Computed values

YScTe [P4/nmm, tetragonal]
functional: hybrid DFT (HSE06)
density of states within about 0.2 eV of the Fermi level: 0.724 states/eV per atom

Fe5Al3 [Im-3m, cubic], neutral iron-on-aluminum antisite (Fe(Al)), 32-atom cell
functional: DFT-PBEsol
density of states within about 0.4 eV of the Fermi level: 1.048 states/eV per atom
spin polarisation near the Fermi level: -13.07 %
net spin moment of the cell: 19.23 μB
largest spin moment on one atom: 2.219 μB